Within transition-state theory on r²SCAN+rVV10, the reaction O-H* + Hf(MeCp)2Me(OMe) → O-Hf(MeCp)2Me* + MeOH (Hf(MeCp)2Me(OMe) = methoxo(methyl)bis(methylcyclopentadienyl)hafnium) at a full inhibitor layer of (dimethylamino)trimethylsilane (bound by SiMe3(NMe2) + H* → SiC3H9* + C2H7N; 2.8 per nm²), less one molecule per cell, on amorphous SiO₂ with 4.1 OH per 100 Å² of surface (1.45 nm² periodic slab, gas held at 10 Pa) (remark: not checked against measurements; one patch of a glass that a learned potential made; the separated products may be too high; the slab has a lower form; with estimated vibrations) is found to have a Arrhenius activation energy of desorption of the gaseous product (250 °C) of 0.60 eV, a log10 of the prefactor of desorption of the gaseous product in s⁻¹ (250 °C) of 16.7 and a log10 of the rate constant of desorption of the gaseous product in s⁻¹ (250 °C) of 10.9.